First-principles data

r2SCAN run on amorphous indium gallium oxide with an atomic In:Ga ratio of 1:2, O atom (bonded to 3 Ga; 3.19 Å from the defect) at an O vacancy holding one H (charge -1; as H on metal; the missing O was bonded to 1 In and 2 Ga; nearest metals Ga at 1.8 Å, In at 2.1 Å, Ga at 2.4 Å, In at 3.0 Å and Ga at 3.6 Å) (remark: not checked against measurements; a learned potential made the glass; it may ionize in a larger cell; metals trap two of the electrons, and in HSE06 such forms are almost never as stable as charge +1; without the cell's charged background, about 0.2 eV higher per unit of positive charge; with the core hole its sign may differ) finished: initial-state O 1s core-level binding energy shift relative to the O average in the defect-free film = 0.16 eV, defect-induced initial-state shift in the O 1s binding energy of the same atom = -0.05 eV
r2SCAN run on amorphous gallium zinc oxide with an atomic Ga:Zn ratio of 1:2, O atom (bonded to 4 Zn; 2.75 Å from the defect) at an O vacancy holding two H (charge +2; as one H on metal and a hydroxyl; the missing O was bonded to 1 Ga and 3 Zn; nearest metals Ga at 1.7 Å, Zn at 2.3 Å, Zn at 2.8 Å, Zn at 3.0 Å and Zn at 3.4 Å) (remark: not checked against measurements; a learned potential made the glass; without the cell's charged background, about 0.2 eV higher per unit of positive charge; with the core hole its sign may differ) finished: initial-state O 1s core-level binding energy shift relative to the O average in the defect-free film = -0.18 eV, defect-induced initial-state shift in the O 1s binding energy of the same atom = 0.26 eV
r2SCAN run on a-InGaZnO (In:Ga:Zn = 10:1:1), O atom (bonded to 4 In; 2.85 Å from the defect) at an O vacancy holding one H (charge +1; as H on metal; the missing O was bonded to 2 In and 1 Ga; nearest metals In at 1.8 Å, In at 2.2 Å, Ga at 2.8 Å, In at 3.2 Å and In at 3.6 Å) (remark: not checked against measurements; a learned potential made the glass; without the cell's charged background, about 0.2 eV higher per unit of positive charge; with the core hole its sign may differ) finished: initial-state O 1s core-level binding energy shift relative to the O average in the defect-free film = 0.44 eV, defect-induced initial-state shift in the O 1s binding energy of the same atom = 0.17 eV
r2SCAN run on non-crystalline InGaZnO₄, O atom (bonded to 1 In, 1 Ga and 2 Zn; 3.69 Å from the defect) at interstitial H (charge +1; as a hydroxyl; nearest metals Ga at 2.5 Å, Ga at 2.5 Å, In at 2.8 Å, In at 2.8 Å and Ga at 3.2 Å) (remark: not checked against measurements; a learned potential made the glass; includes a lasting rearrangement of the glass; without the cell's charged background, about 0.2 eV higher per unit of positive charge; with the core hole its sign may differ) finished: initial-state O 1s core-level binding energy shift relative to the O average in the defect-free film = 0.15 eV, defect-induced initial-state shift in the O 1s binding energy of the same atom = 0.11 eV
r2SCAN run on amorphous indium gallium oxide with an atomic In:Ga ratio of 3:1, O atom (bonded to 3 In; 3.77 Å from the defect) at an O vacancy holding one H (charge +1; as H on metal; the missing O was bonded to 3 In and 1 Ga; nearest metals In at 2.1 Å, In at 2.1 Å, Ga at 2.4 Å, In at 2.6 Å and In at 3.6 Å) (remark: not checked against measurements; a learned potential made the glass; without the cell's charged background, about 0.2 eV higher per unit of positive charge; with the core hole its sign may differ) finished: initial-state O 1s core-level binding energy shift relative to the O average in the defect-free film = -0.14 eV, defect-induced initial-state shift in the O 1s binding energy of the same atom = -0.03 eV
r2SCAN run on amorphous indium gallium oxide with an atomic In:Ga ratio of 1:1, O atom (of a hydroxyl; neighbours Ga at 1.94 Å (which has 5 O), In at 2.32 Å (6 O), In at 2.59 Å (5 O); H at 0.970 Å; 0.97 Å from the defect) at interstitial H (charge -1; as a hydroxyl; nearest metals Ga at 2.3 Å, Ga at 2.6 Å, In at 2.6 Å, In at 2.9 Å and Ga at 3.1 Å) (remark: not checked against measurements; a learned potential made the glass; metals trap two of the electrons, and in HSE06 such forms are almost never as stable as charge +1; includes a lasting rearrangement of the glass; without the cell's charged background, about 0.2 eV higher per unit of positive charge; with the core hole its sign may differ) finished: initial-state O 1s core-level binding energy shift relative to the O average in the defect-free film = 1.14 eV, defect-induced initial-state shift in the O 1s binding energy of the same atom = 1.50 eV
r2SCAN run on non-crystalline Ga₂O₃, O atom (bonded to 3 Ga; 3.08 Å from the defect) at interstitial H (charge -1; as a hydroxyl; nearest metals Ga at 2.3 Å, Ga at 2.3 Å, Ga at 2.4 Å, Ga at 2.5 Å and Ga at 2.9 Å) (remark: not checked against measurements; a learned potential made the glass; metals trap two of the electrons; includes a lasting rearrangement of the glass; without the cell's charged background, about 0.2 eV higher per unit of positive charge; with the core hole its sign may differ) finished: initial-state O 1s core-level binding energy shift relative to the O average in the defect-free film = -0.09 eV, defect-induced initial-state shift in the O 1s binding energy of the same atom = -0.17 eV
r2SCAN run on a-InGaZnO (In:Ga:Zn = 1:4:1), O atom (bonded to 1 In and 2 Ga; 2.91 Å from the defect) at interstitial H (charge +1; as a hydroxyl; nearest metals Ga at 2.3 Å, Ga at 2.4 Å, Ga at 2.7 Å, Ga at 3.0 Å and Ga at 3.0 Å) (remark: not checked against measurements; a learned potential made the glass; without the cell's charged background, about 0.2 eV higher per unit of positive charge; with the core hole its sign may differ) finished: initial-state O 1s core-level binding energy shift relative to the O average in the defect-free film = 0.00 eV, defect-induced initial-state shift in the O 1s binding energy of the same atom = 0.04 eV